Calculated properties

Formula & Case & Theory & Remark & Energy relative to the polar orthorhombic Pca2_1 film [meV per formula unit] \\
\hline
t-Hf$_{0.5}$Zr$_{0.5}$O$_{2}$:Y (P42/nmc) with 6.25% Y on the cation sublattice and 1.56% charge-compensating V_O on the O sublattice & lattice-matched to the polar phase's (111) plane under -3% biaxial strain, own minimum-energy orientation, cation disorder from a single Hf$_{15}$Zr$_{15}$Y$_{2}$O$_{63}$ SQS & HSE06 on r2SCAN+rVV10 geometries & the same calculation in r2SCAN+rVV10 missed its lab check; the tetragonal cell is distorted, and is tetragonal only on average & -63.8 \\